Simulation summary

According to r2SCAN+rVV10, MoO2Cl2 adsorbed on a full inhibitor layer of trimethoxy(propyl)silane (bound by Si(nPr)(OMe)3 → SiC6H15O3* + ½ H2; 1.9 per nm²) on clean ruthenium (0001) surface (1.57 nm² cell) (remark: it binds more strongly between the inhibitors; the adsorbed precursor is ionized, so this holds only at about one per cell) has a closest approach of the molecule's Mo to any inhibitor H atom of 2.91 Å, a Δz of the precursor's Mo from the undisturbed layer's top heavy atom, positive above it of 0.5 Å and an adsorbate net charge from Bader analysis of -0.62 e.
According to r2SCAN+rVV10, Mo(C6H6)2 adsorbed on a full inhibitor layer of butanethiol (bound by BuSH → C4H9S* + ½ H2; 5.9 per nm²) on clean molybdenum (110) surface (1.54 nm² cell) has a closest approach of the molecule's Mo to any inhibitor H atom of 3.24 Å, a Δz of the precursor's Mo from the undisturbed layer's top heavy atom, positive above it of 3.7 Å and an adsorbate net charge from Bader analysis of 0.02 e.
According to r2SCAN+rVV10, MoCl5 adsorbed on a full inhibitor layer of butylamine (bound by BuNH2 → C4H10N* + ½ H2; 6.1 per nm²) on clean tungsten (110) surface (1.48 nm² cell) (remark: the adsorbed precursor is ionized, so this holds only at about one per cell) has a closest approach of the molecule's Mo to any inhibitor H atom of 2.99 Å, a Δz of the precursor's Mo from the undisturbed layer's top heavy atom, positive above it of 3.0 Å and an adsorbate net charge from Bader analysis of -0.66 e.
At the r2SCAN+rVV10 level, MoO2Cl2 adsorbed on a full inhibitor layer of (diethylamino)trimethylsilane (bound by SiMe3(NEt2) + H* → SiC3H9* + C4H11N; 2.8 per nm²) on OH-terminated amorphous SiO2 (4.1 OH nm⁻²) (1.45 nm² cell) (remark: one patch of a glass that a learned potential made; the slab has a lower form) shows a closest approach of the molecule's Mo to any inhibitor H atom of 2.97 Å, a Δz of the precursor's Mo from the undisturbed layer's top heavy atom, positive above it of 0.5 Å and an adsorbate net charge from Bader analysis of -0.01 e.
According to r2SCAN+rVV10, MoO2Cl2 adsorbed on a full inhibitor layer of butylphosphonic acid (bound by BuPO3H2 + OH* → PC4H10O3* + H2O; 5.4 per nm²) on OH-terminated amorphous Al2O3 (7.2 OH nm⁻²) (1.11 nm² cell) (remark: one patch of a glass that a learned potential made; the reference layer relaxed to a lower form; the slab has a lower form) has a closest approach of the molecule's Mo to any inhibitor H atom of 2.92 Å, a Δz of the precursor's Mo from the undisturbed layer's top heavy atom, positive above it of -1.2 Å and an adsorbate net charge from Bader analysis of -0.01 e.
According to r2SCAN+rVV10, MoCl5 adsorbed on a full inhibitor layer of acetic acid (bound by AcOH → C2H3O2* + H*; 3.2 per nm²) on clean (001) surface of C54-TiSi2 (1.57 nm² cell) (remark: the slab has a lower form) has a closest approach of the molecule's Mo to any inhibitor H atom of 1.80 Å, a minimum interatomic distance between Cl of the adsorbed molecule and Ti of the substrate surface of 2.40 Å, a Δz of the precursor's Mo from the undisturbed layer's top heavy atom, positive above it of -1.7 Å and an adsorbate net charge from Bader analysis of -1.25 e.
According to r2SCAN+rVV10, MoO2Cl2 adsorbed on a full inhibitor layer of (dimethylamino)trimethylsilane (bound by SiMe3(NMe2) + H* → SiC3H9* + C2H7N; 2.7 per nm²) on W native oxide, modeled as a-WO3 with 4.1 OH/nm² (1.46 nm² cell) (remark: one patch of a glass that a learned potential made) has a closest approach of the molecule's Mo to any inhibitor H atom of 3.17 Å, a Δz of the precursor's Mo from the undisturbed layer's top heavy atom, positive above it of 0.6 Å and an adsorbate net charge from Bader analysis of -0.01 e.
According to r2SCAN+rVV10, MoO2Cl2 adsorbed on a full inhibitor layer of benzoic acid (bound by PhCOOH + NH2* → C7H5O2* + NH3; 4.3 per nm²), less one molecule per cell, on amorphous Si3N4 with 4.3×10¹⁴ cm⁻² NH2 and 4.3×10¹⁴ cm⁻² NH (1.16 nm² cell) (remark: one patch of a glass that a learned potential made; the slab has a lower form) has a closest approach of the molecule's Mo to any inhibitor H atom of 2.98 Å, a Δz of the precursor's Mo from the undisturbed layer's top heavy atom, positive above it of -0.5 Å and an adsorbate net charge from Bader analysis of -0.04 e.